{"compound": "the reaction Rh(acac)(cod)* → Rh(CH3C(O)CHC(CH2)O)(cod)* + H* on Rh(211)", "system": "acac: acetylacetonate, cod: 1,5-cyclooctadiene", "method": "harmonic transition-state theory on rev-vdW-DF2", "remark": "this method missed its lab check on barriers", "log10(k_f/s⁻¹) at 200 °C": 9.7, "log10(k_f/s⁻¹) at 300 °C": 10.2, "log10(k_f/s⁻¹) at 400 °C": 10.6, "log10 of the site-normalized backward rate constant in s⁻¹ at unit coverages, 300 °C": 5.2}